Relaxed structures from a DFT study of interstitial H at the (-111) twin boundary in monoclinic HfO2

They can include metastable forms and reference structures, such as a clean host or a free molecule. Learned potentials proposed many of the starting structures, and made any amorphous part.

A periodic cell (120 Hf and 240 O atoms), relaxed in r2SCAN:
360
Lattice="10.2331 -6.5272 0 9.9524 6.5272 0 3.0351 1.2752 31.4417" pbc="T T T"
O 12.15 -1.63 0.147
O 5.434 -1.642 0.161
O 8.536 4.846 0.222
O 8.403 0.507 0.333
Hf 12.082 -3.861 0.43
O 15.113 0.514 0.368
Hf 8.582 2.681 0.429
Hf 15.302 2.679 0.424
O 1.721 0.562 0.474
Hf 10.407 -0.301 0.625
Hf 17.124 -0.294 0.649
Hf 3.682 -0.281 0.666
Hf 10.427 5.523 0.91
Hf 7.197 -0.976 1.044
Hf 13.914 -0.974 1.044
Hf 8.899 -3.9 1.141
O 9.116 -1.851 1.115
O 15.832 -1.855 1.129
Hf 5.4 2.636 1.14
Hf 12.129 2.637 1.151
O 12.366 4.673 1.154
O 19.074 0.47 1.45
O 5.614 0.476 1.48
O 12.33 0.474 1.48
O 6.919 -2.997 1.731
O 13.638 -3 1.729
O 10.151 3.529 1.705
O 10.853 -3.78 2.041
O 7.357 2.69 2.044
O 14.093 2.705 2.049
O 3.425 0.16 2.713
O 10.128 0.159 2.679
O 16.866 0.159 2.687
O 7.358 -0.671 3.077
O 14.083 -0.672 3.077
O 10.582 5.85 3.064
O 8.666 -4.108 3.307
O 5.162 2.428 3.311
O 11.889 2.43 3.314
Hf 5.342 0.24 3.616
Hf 12.069 0.243 3.605
Hf 18.823 0.23 3.581
O 5.19 -1.803 3.723
O 11.912 -1.796 3.728
O 8.402 4.723 3.713
Hf 7.137 -2.722 3.877
Hf 13.858 -2.721 3.876
Hf 10.361 3.831 3.856
Hf 10.617 -3.359 4.044
Hf 7.117 3.167 4.042
Hf 13.845 3.168 4.047
O 12.561 -4.249 4.21
O 9.063 2.285 4.204
O 15.794 2.279 4.224
Hf 2.132 0.241 4.293
Hf 15.613 0.247 4.301
Hf 8.876 0.256 4.298
O 9.103 -1.946 4.611
O 15.833 -1.945 4.611
O 12.333 4.584 4.611
O 10.384 -5.382 4.809
O 6.885 1.144 4.816
O 13.612 1.143 4.808
O 4.07 0.349 5.203
O 17.538 0.343 5.187
O 10.795 0.353 5.191
O 6.925 -2.259 5.868
O 13.653 -2.268 5.866
O 10.148 4.267 5.856
O 10.849 -3.08 6.237
O 7.346 3.442 6.231
O 14.075 3.445 6.233
O 1.892 0.023 6.447
O 8.627 0.023 6.448
O 15.358 0.023 6.446
Hf 8.862 -2.169 6.762
Hf 15.593 -2.172 6.756
Hf 12.086 4.357 6.754
O 8.672 -4.205 6.87
O 5.17 2.322 6.88
O 11.897 2.322 6.87
Hf 10.618 -5.095 7.011
Hf 7.116 1.429 7.006
Hf 13.848 1.431 7.004
Hf 3.868 0.768 7.198
Hf 10.6 0.77 7.196
Hf 17.331 0.767 7.19
O 5.818 -0.123 7.332
O 12.546 -0.123 7.322
O 19.277 -0.123 7.332
Hf 5.63 -2.158 7.448
Hf 12.356 -2.156 7.446
Hf 8.854 4.368 7.44
O 12.591 -4.352 7.756
O 9.089 2.176 7.754
O 15.823 2.176 7.755
O 3.64 -1.245 7.969
O 10.37 -1.243 7.971
O 17.1 -1.248 7.966
O 7.568 -2.068 8.346
O 14.296 -2.06 8.336
O 10.79 4.458 8.335
O 10.411 -4.671 9.014
O 6.921 1.846 9.011
O 13.646 1.85 8.999
O 4.104 1.057 9.394
O 10.831 1.055 9.387
O 17.565 1.054 9.393
O 5.382 -2.385 9.591
O 12.116 -2.383 9.591
O 8.612 4.146 9.591
Hf 12.335 -4.575 9.901
Hf 8.84 1.943 9.904
Hf 15.584 1.958 9.909
O 1.922 -0.08 9.977
O 8.653 -0.086 9.998
O 15.388 -0.079 9.992
Hf 3.871 -0.969 10.155
Hf 10.599 -0.968 10.16
Hf 17.332 -0.969 10.158
Hf 7.355 -1.632 10.346
Hf 14.091 -1.607 10.326
Hf 10.579 4.921 10.324
O 9.314 -2.524 10.49
O 16.037 -2.532 10.474
O 12.526 4.002 10.479
Hf 9.126 -4.558 10.621
Hf 5.646 1.957 10.597
Hf 12.374 1.96 10.586
O 5.827 -0.23 10.888
O 12.554 -0.229 10.891
O 19.283 -0.22 10.895
O 13.866 -3.655 11.125
O 10.358 2.871 11.126
O 17.086 2.876 11.138
O 11.083 -4.488 11.515
O 7.588 2.039 11.523
O 14.291 2.039 11.49
O 3.623 -0.505 12.153
O 10.358 -0.491 12.158
O 17.095 -0.547 12.161
O 7.564 -1.329 12.497
O 14.311 -1.328 12.473
O 10.796 5.196 12.471
O 5.386 1.725 12.722
O 12.102 1.723 12.722
O 18.828 1.729 12.752
O 15.302 4.053 13.047
O 12.117 -2.473 13.072
Hf 5.587 -0.438 13.05
Hf 12.316 -0.436 13.061
Hf 19.05 -0.428 13.061
O 8.6 4.05 13.087
Hf 14.035 -3.353 13.158
Hf 10.518 3.175 13.158
Hf 17.241 3.204 13.292
Hf 14.033 2.481 13.536
Hf 10.825 -4.034 13.553
Hf 7.308 2.5 13.577
O 15.995 1.637 13.729
O 12.836 -4.842 13.834
Hf 9.134 -0.481 13.773
Hf 15.866 -0.467 13.772
Hf 12.366 6.048 13.778
O 9.313 1.692 13.869
O 9.179 -2.647 13.98
O 12.282 3.841 14.041
O 15.799 -2.698 14.055
O 7.198 0.386 14.3
O 13.911 0.387 14.276
O 20.678 0.401 14.266
O 4.324 -0.219 14.621
O 11.03 -0.24 14.646
O 17.776 -0.201 14.629
O 10.988 -3.221 15.439
O 7.024 -2.646 15.367
O 7.47 3.333 15.447
O 14.183 3.301 15.412
O 13.723 -2.165 15.689
O 10.221 4.375 15.675
O 8.998 -0.849 15.974
O 15.826 -0.823 15.972
O 12.332 5.684 15.976
O 12.385 1.448 16.119
O 19.136 1.449 16.104
O 5.663 1.496 16.1
Hf 9.052 -3.026 16.217
Hf 12.252 3.532 16.25
Hf 15.744 -2.959 16.265
Hf 13.86 -0.039 16.421
Hf 20.612 -0.032 16.425
Hf 7.172 0.124 16.467
Hf 3.848 0.551 16.621
Hf 10.569 0.552 16.63
Hf 17.302 0.569 16.638
O 12.105 -5.115 16.83
O 15.314 1.418 16.833
Hf 12.293 -3.044 16.93
O 8.579 1.465 16.904
Hf 8.792 3.542 16.925
Hf 15.532 3.456 16.868
O 5.357 -0.877 17.144
O 11.996 -0.854 17.221
O 18.739 -0.84 17.228
O 10.696 2.605 17.445
O 14.206 -3.927 17.459
O 17.451 2.62 17.487
O 13.495 3.627 17.834
O 10.258 -2.908 17.852
O 6.745 3.66 17.861
O 7.495 -0.598 18.397
O 14.21 -0.602 18.397
O 10.709 5.931 18.401
O 3.578 0.222 18.747
O 10.278 0.253 18.773
O 17.007 0.259 18.779
O 12.484 -2.832 19.085
O 8.976 3.704 19.083
O 15.702 3.695 19.057
Hf 5.539 -0.668 19.327
Hf 12.254 -0.643 19.353
Hf 18.982 -0.636 19.362
O 5.743 1.398 19.379
O 12.459 1.405 19.402
O 19.189 1.405 19.422
Hf 14.006 -4.253 19.589
Hf 10.489 2.282 19.591
Hf 17.218 2.291 19.597
Hf 10.505 -3.563 19.787
Hf 7 2.965 19.787
Hf 13.732 2.964 19.776
O 8.547 -2.694 20.005
O 15.271 -2.702 19.997
Hf 8.762 -0.659 20.01
Hf 15.487 -0.659 20.005
O 11.772 3.829 19.979
Hf 11.99 5.863 20.002
O 12.035 -5.013 20.312
O 8.521 1.525 20.323
O 15.249 1.527 20.322
O 10.74 -1.54 20.558
O 17.465 -1.54 20.561
O 13.968 4.979 20.554
O 6.813 -0.718 20.91
O 13.549 -0.713 20.917
O 10.051 5.805 20.919
O 3.983 1.789 21.575
O 10.705 1.801 21.579
O 17.432 1.797 21.59
O 10.28 -3.871 21.959
O 6.774 2.658 21.955
O 13.502 2.655 21.955
O 8.991 -0.446 22.17
O 15.721 -0.446 22.17
O 12.221 6.077 22.168
Hf 12.266 -4.79 22.469
Hf 8.757 1.743 22.475
Hf 15.485 1.742 22.474
O 12.458 -2.746 22.553
O 8.952 3.784 22.559
O 15.681 3.784 22.553
Hf 10.5 -1.854 22.737
Hf 17.229 -1.851 22.74
Hf 13.728 4.672 22.739
Hf 7.022 -1.198 22.904
Hf 13.754 -1.202 22.903
Hf 10.25 5.328 22.906
O 5.07 -0.31 23.09
O 11.798 -0.31 23.084
O 18.525 -0.307 23.09
Hf 5.265 1.732 23.169
Hf 11.993 1.731 23.168
Hf 18.717 1.737 23.174
O 8.529 -2.603 23.475
O 15.263 -2.607 23.473
O 11.759 3.92 23.473
O 7.249 0.819 23.688
O 13.976 0.817 23.689
O 20.703 0.819 23.684
O 13.551 -4.85 24.053
O 10.046 1.673 24.064
O 16.767 1.686 24.068
O 10.7 -2.331 24.724
O 17.434 -2.339 24.727
O 13.938 4.193 24.733
O 6.783 -1.505 25.089
O 13.519 -1.513 25.082
O 10.01 5.014 25.085
O 5.501 1.948 25.321
O 12.23 1.949 25.32
O 18.948 1.96 25.332
Hf 8.76 -2.389 25.641
Hf 15.497 -2.393 25.638
O 15.713 -0.351 25.646
Hf 11.989 4.134 25.633
O 12.203 6.169 25.638
O 8.978 -0.354 25.665
Hf 7.018 0.51 25.867
Hf 13.75 0.51 25.856
Hf 20.478 0.51 25.856
Hf 3.532 1.184 26.046
Hf 10.261 1.192 26.052
Hf 16.977 1.2 26.054
O 11.794 -4.458 26.221
O 8.292 2.07 26.241
Hf 12.001 -2.417 26.281
O 15.008 2.076 26.264
Hf 8.497 4.117 26.29
Hf 15.211 4.142 26.316
O 5.048 -0.221 26.586
O 11.775 -0.23 26.56
O 18.5 -0.221 26.559
O 13.976 -3.311 26.864
O 10.473 3.222 26.87
O 17.172 3.253 26.897
O 10.041 -2.457 27.243
O 16.773 -2.45 27.246
O 13.256 4.072 27.246
O 7.255 -0.152 27.809
O 14.005 -0.185 27.782
O 20.726 -0.145 27.791
O 3.3 0.854 28.156
O 10.054 0.87 28.198
O 16.777 0.874 28.184
O 12.244 -2.213 28.415
O 8.755 4.329 28.422
O 15.393 4.351 28.5
Hf 11.959 -0.068 28.718
Hf 18.69 -0.009 28.713
O 12.172 2.009 28.739
Hf 5.219 0.019 28.776
O 5.437 2.057 28.811
O 18.878 2.063 28.814
Hf 13.682 -3.622 29.005
Hf 10.181 2.922 29.013
Hf 16.903 2.924 29.022
Hf 10.371 -3.02 29.219
Hf 13.578 3.35 29.176
Hf 6.891 3.514 29.223
Hf 8.499 -0.057 29.393
Hf 15.24 -0.093 29.378
Hf 11.699 6.5 29.426
O 11.848 -4.501 29.54
O 8.365 2.027 29.525
O 15.087 1.979 29.543
O 8.418 -2.21 29.667
O 15.158 -2.229 29.671
O 11.753 4.323 29.669
O 10.53 -0.901 29.967
O 17.261 -0.888 29.954
O 13.28 0.141 30.196
O 6.568 0.173 30.232
O 19.996 0.169 30.204
O 13.726 6.122 30.277
O 13.208 -2.852 31.015
O 9.721 3.714 30.998
O 16.427 3.693 31.022
O 13.553 3.089 31.344
O 6.839 3.088 31.367
O 20.258 3.074 31.377

A periodic cell (1 H, 120 Hf and 240 O atoms, charge -1), relaxed in r2SCAN:
361
Lattice="10.2331 -6.5272 0 9.9524 6.5272 0 3.0351 1.2752 31.4417" pbc="T T T"
O 6.103 -0.477 0.112
O 12.832 -0.477 0.115
O 9.327 6.05 0.114
O 7.744 -3.915 0.341
O 4.239 2.612 0.341
O 10.968 2.612 0.342
O 3.993 -1.759 0.54
O 10.721 -1.759 0.542
O 17.449 -1.759 0.542
Hf 4.168 0.402 0.598
Hf 10.896 0.402 0.601
Hf 17.624 0.401 0.6
Hf 6.002 -2.565 0.81
Hf 12.73 -2.565 0.812
Hf 9.225 3.962 0.812
Hf 9.518 -3.256 1.213
Hf 6.013 3.272 1.216
Hf 12.742 3.271 1.214
O 11.438 -4.126 1.304
Hf 0.989 0.359 1.323
Hf 7.718 0.36 1.325
Hf 14.446 0.36 1.326
O 7.933 2.402 1.304
O 14.663 2.402 1.303
O 7.93 -1.801 1.654
O 14.659 -1.801 1.656
O 11.154 4.726 1.656
O 9.238 -5.276 1.902
O 5.733 1.251 1.903
O 12.462 1.252 1.906
O 2.951 0.44 2.22
O 9.678 0.443 2.222
O 16.406 0.441 2.222
O 5.722 -2.12 2.862
O 12.451 -2.119 2.865
O 8.945 4.406 2.866
O 9.673 -2.956 3.249
O 12.897 3.572 3.25
O 6.169 3.572 3.251
O 0.751 0.148 3.49
O 7.479 0.148 3.491
O 14.208 0.148 3.493
Hf 7.658 -2.04 3.781
Hf 14.386 -2.04 3.785
Hf 10.88 4.487 3.783
O 7.499 -4.08 3.898
O 3.997 2.447 3.899
O 10.726 2.448 3.904
Hf 9.448 -4.998 4.054
Hf 5.946 1.529 4.057
Hf 12.674 1.531 4.061
Hf 2.703 0.886 4.226
Hf 9.431 0.887 4.231
Hf 16.157 0.887 4.231
O 4.65 -0.001 4.389
O 11.379 0 4.391
O 18.105 -0.001 4.387
Hf 4.463 -2.034 4.479
Hf 11.19 -2.031 4.481
Hf 7.686 4.495 4.484
O 11.422 -4.224 4.785
O 7.919 2.303 4.79
O 14.644 2.303 4.791
O 9.2 -1.14 4.977
O 15.928 -1.141 4.984
O 12.424 5.386 4.979
O 6.383 -1.929 5.365
O 13.112 -1.928 5.368
O 9.607 4.604 5.369
O 9.238 -4.55 6.036
O 5.738 1.98 6.041
O 12.464 1.976 6.047
O 2.934 1.154 6.403
O 9.664 1.158 6.411
O 16.388 1.156 6.409
O 10.941 -2.258 6.622
O 7.438 4.265 6.627
O 14.165 4.267 6.622
Hf 11.176 -4.456 6.933
Hf 7.675 2.072 6.944
O 7.481 0.037 7.041
Hf 14.394 2.071 6.952
O 14.212 0.036 7.052
O 10.708 6.565 7.054
Hf 2.704 -0.855 7.188
Hf 9.429 -0.852 7.194
Hf 16.156 -0.854 7.197
Hf 6.184 -1.518 7.377
Hf 12.914 -1.519 7.383
Hf 9.41 5.007 7.384
O 8.129 -2.411 7.486
O 14.861 -2.412 7.492
O 11.356 4.117 7.486
Hf 4.439 2.082 7.627
Hf 11.171 2.086 7.64
Hf 17.891 2.085 7.626
O 4.68 -0.108 7.93
O 11.412 -0.108 7.936
O 18.134 -0.111 7.931
O 12.685 -3.537 8.131
O 9.185 2.992 8.147
O 15.909 2.994 8.14
O 9.878 -4.335 8.502
O 6.377 2.183 8.516
O 13.105 2.185 8.529
O 2.508 -0.459 9.176
O 9.221 -0.438 9.168
O 15.953 -0.445 9.188
O 6.415 -1.244 9.553
O 13.156 -1.25 9.559
O 9.649 5.28 9.562
O 4.194 1.855 9.759
O 10.928 1.852 9.775
O 17.656 1.857 9.762
Hf 4.435 -0.343 10.091
Hf 11.173 -0.329 10.086
Hf 17.87 -0.348 10.083
O 10.973 -2.366 10.177
O 14.196 4.15 10.203
O 7.472 4.152 10.183
Hf 12.917 -3.267 10.336
Hf 16.135 3.268 10.349
Hf 9.415 3.267 10.357
Hf 9.672 -3.899 10.501
Hf 6.167 2.607 10.526
O 11.611 -4.829 10.615
O 8.118 1.714 10.643
O 14.86 1.702 10.646
Hf 12.901 2.588 10.566
Hf 7.926 -0.321 10.77
Hf 14.661 -0.324 10.806
Hf 11.181 6.186 10.771
O 8.143 -2.512 11.065
O 14.881 -2.515 11.065
O 11.375 3.995 11.085
O 5.944 0.59 11.298
O 12.686 0.559 11.319
O 19.401 0.574 11.292
O 9.855 -0.217 11.626
O 3.149 -0.222 11.663
O 16.626 -0.245 11.687
O 12.701 -2.888 12.326
O 15.908 3.694 12.34
O 9.187 3.703 12.355
O 9.902 -3.643 12.633
O 6.402 2.916 12.672
O 13.121 2.888 12.691
O 7.685 -0.568 12.9
O 14.443 -0.564 12.92
O 10.912 5.942 12.883
Hf 7.9 -2.735 13.24
Hf 14.655 -2.729 13.219
O 4.197 1.766 13.249
Hf 19.573 0.862 13.333
O 10.938 1.736 13.27
O 17.659 1.753 13.259
Hf 11.158 3.769 13.261
Hf 6.115 0.907 13.472
Hf 9.627 0.155 13.647
Hf 12.843 0.842 13.57
Hf 2.903 0.192 13.713
Hf 16.364 0.207 13.74
O 11.541 -0.734 13.755
Hf 11.445 -2.79 13.925
O 4.875 -0.649 13.889
O 18.36 -0.627 13.995
Hf 7.966 3.742 13.972
Hf 14.669 3.764 13.959
O 11.38 -5.021 14.221
O 8.005 1.575 14.165
O 14.71 1.597 14.185
O 9.498 -1.928 14.438
O 12.739 4.681 14.444
O 16.24 -1.916 14.516
O 6.642 -2.481 14.809
O 13.39 -2.447 14.77
O 9.866 4.01 14.84
O 9.84 0.955 15.537
O 5.893 1.548 15.541
O 3.065 1.019 15.591
O 16.523 0.981 15.618
O 12.507 2.271 15.714
O 19.274 2.07 15.847
O 11.443 -3.125 16.102
O 7.889 3.333 16.189
O 14.657 3.409 16.169
O 8.033 -0.849 16.292
O 11.224 5.693 16.33
Hf 11.366 -5.256 16.431
Hf 7.923 1.191 16.387
Hf 14.503 1.225 16.352
Hf 9.514 -2.325 16.59
Hf 12.925 -1.587 16.632
Hf 12.708 4.236 16.609
Hf 16.257 -2.207 16.665
O 14.864 -0.805 16.657
Hf 6.19 -1.732 16.805
Hf 9.417 4.796 16.82
Hf 11.187 1.199 16.916
O 4.232 -0.861 17.009
O 10.964 -0.872 16.997
O 17.73 -0.849 17.025
Hf 4.429 1.186 17.03
Hf 17.831 1.231 17.094
O 14.472 -3.221 17.289
O 17.583 3.4 17.409
O 10.856 3.351 17.453
O 6.375 0.358 17.679
O 19.782 0.353 17.651
O 12.997 0.556 17.788
O 12.617 -5.175 18.02
O 9.285 1.262 18.022
O 15.838 1.325 18.039
O 9.844 -2.873 18.573
O 6.36 3.685 18.604
O 13.033 3.709 18.611
O 12.7 -2.031 18.901
O 9.13 4.544 18.964
O 15.848 4.511 18.966
O 4.603 1.422 19.234
O 18.061 1.45 19.271
Hf 7.878 -2.917 19.533
Hf 14.621 -2.944 19.451
Hf 11.083 3.733 19.534
O 8.073 -0.875 19.617
O 11.304 5.719 19.596
O 14.849 -0.892 19.669
Hf 12.939 -0.081 19.76
Hf 6.096 0.012 19.763
Hf 19.564 0.059 19.772
O 11.427 1.531 19.753
Hf 16.083 0.726 19.948
Hf 2.64 0.733 19.957
Hf 9.298 0.681 19.969
O 7.405 1.565 20.14
Hf 11.132 -2.907 20.152
O 14.146 1.565 20.219
O 20.858 1.584 20.187
Hf 7.602 3.627 20.215
Hf 14.326 3.599 20.19
O 10.885 -0.772 20.466
O 17.604 -0.726 20.518
O 14.1 5.802 20.51
O 13.108 -3.797 20.729
H 11.527 1.687 20.727
O 9.544 2.769 20.745
O 16.33 2.733 20.757
O 9.186 -2.979 21.094
O 15.893 -3.025 21.089
O 12.388 3.624 21.128
O 13.054 -0.459 21.791
O 19.788 -0.466 21.765
O 6.33 -0.44 21.77
O 9.139 0.397 22.146
O 12.35 6.929 22.142
O 15.862 0.401 22.174
O 11.357 -2.696 22.347
O 7.829 3.832 22.375
O 14.572 3.825 22.36
Hf 11.116 -0.535 22.642
O 11.32 1.548 22.619
Hf 17.832 -0.507 22.66
O 18.04 1.53 22.741
Hf 14.332 6.016 22.651
O 4.567 1.524 22.755
Hf 12.851 -4.109 22.913
Hf 9.342 2.431 22.911
Hf 16.078 2.416 22.919
Hf 9.382 -3.455 23.071
Hf 5.86 3.073 23.078
Hf 12.613 3.085 23.095
O 14.144 -2.561 23.281
Hf 7.615 -0.525 23.349
O 10.642 3.957 23.297
O 17.379 3.962 23.27
Hf 10.838 6.006 23.346
Hf 14.346 -0.516 23.357
O 7.379 1.665 23.65
O 14.105 1.67 23.661
O 20.837 1.666 23.651
O 9.605 -1.445 23.868
O 16.325 -1.445 23.877
O 12.825 5.092 23.875
O 5.668 -0.583 24.246
O 19.124 -0.57 24.248
O 12.376 -0.545 24.252
O 13.052 -4.594 24.909
O 9.564 1.911 24.893
O 16.279 1.932 24.913
O 5.633 2.752 25.272
O 12.357 2.755 25.265
O 19.091 2.754 25.269
O 7.853 -0.311 25.501
O 14.575 -0.309 25.507
O 11.075 6.22 25.505
O 11.333 -2.614 25.826
Hf 7.611 1.87 25.811
Hf 14.339 1.875 25.822
Hf 21.066 1.874 25.816
O 7.831 3.907 25.827
O 14.551 3.911 25.833
Hf 9.37 -1.753 26.033
Hf 16.098 -1.754 26.034
Hf 12.591 4.779 26.038
Hf 5.879 -1.07 26.226
Hf 12.604 -1.067 26.227
Hf 19.337 -1.069 26.225
O 10.635 -0.196 26.432
O 17.366 -0.195 26.42
O 13.86 6.335 26.422
Hf 4.114 1.857 26.471
Hf 10.843 1.853 26.472
Hf 17.575 1.855 26.473
O 14.122 -2.484 26.745
O 10.617 4.041 26.745
O 17.346 4.042 26.745
O 6.09 0.957 27.047
O 12.815 0.962 27.051
O 19.544 0.958 27.051
O 12.384 -4.713 27.428
O 8.883 1.811 27.421
O 15.61 1.812 27.43
O 9.616 -2.432 27.968
O 16.345 -2.429 27.969
O 12.838 4.098 27.97
O 12.393 -1.392 28.366
O 8.888 5.134 28.367
O 15.616 5.133 28.367
O 4.353 2.059 28.605
O 11.08 2.059 28.608
O 17.81 2.059 28.608
Hf 14.305 -2.284 28.904
Hf 10.799 4.242 28.906
Hf 17.528 4.242 28.905
O 7.784 -0.217 28.987
O 14.512 -0.216 28.991
O 11.008 6.31 28.989
Hf 5.791 0.645 29.187
Hf 12.519 0.646 29.191
Hf 19.248 0.645 29.189
Hf 9.218 1.236 29.398
Hf 15.947 1.236 29.402
Hf 22.675 1.237 29.399
Hf 10.841 -2.33 29.565
Hf 17.57 -2.329 29.566
Hf 14.065 4.198 29.567
O 10.688 -0.257 29.717
O 17.416 -0.256 29.717
O 13.912 6.271 29.715
O 7.262 2.038 29.85
O 13.991 2.039 29.853
O 20.719 2.038 29.853
O 12.866 -3.135 30.161
O 9.36 3.39 30.161
O 16.09 3.392 30.163
O 8.893 -2.128 30.389
O 15.621 -2.127 30.39
O 12.116 4.399 30.391
O 5.295 1.426 31.195
O 12.024 1.426 31.197
O 18.751 1.426 31.197
